Simulation summary

rev-vdW-DF2 run on saddle point for S migration into the Ti(0001) surface, sulfur coverage 1.9 nm⁻², connecting the most favorable sites on the surface and at most 2.15 Å beneath it (remark: magnetic, but relaxed without spin; a whole plane shifted sideways, so it may depend on the slab's size) finished: h_S above the clean-surface top atomic plane = -0.47 angstrom, nearest S–Ti separation = 2.34 angstrom, S Bader charge = -1.65 e
rev-vdW-DF2 run on S in place of one Mo atom in the top plane of the Mo(111) surface finished: h_S above the clean-surface top atomic plane = 0.04 angstrom, S offset from the lattice site = 0.04 angstrom, nearest S–Mo separation = 2.49 angstrom, S Bader charge = -0.89 e, largest shift in a host atom's position = 0.08 angstrom
rev-vdW-DF2 run on S in place of one Ni atom 3.3 Å below the Ni/Si-terminated NiSi(010) surface, axes b < a < c finished: h_S above the clean-surface top atomic plane = -3.16 angstrom, S offset from the lattice site = 0.69 angstrom, nearest S–Ni separation = 2.21 angstrom, nearest S–Si separation = 2.24 angstrom, S Bader charge = -1.29 e, largest shift in a host atom's position = 0.42 angstrom
rev-vdW-DF2 run on N-terminated ε-TaN(10-11) with one Ta atom 0.6 Å below the surface replaced by S, S displaced from the lattice site after relaxation (remark: metastable, as the impurity lies over 1 eV lower away from the site) finished: h_S above the clean-surface top atomic plane = 0.66 angstrom, S offset from the lattice site = 1.85 angstrom, nearest S–N separation = 1.74 angstrom, nearest S–Ta separation = 2.51 angstrom, S Bader charge = -0.13 e, largest shift in a host atom's position = 0.25 angstrom